When HfSeH2 in R-3m is calculated with DFT (PBEsol), the reciprocal of the direction-averaged inverse hole effective mass is 0.701 m_0.
We ran rMGGAC on SiS2 in P21/c and found that its reciprocal of the direction-averaged inverse hole effective mass is 1.665 m_0.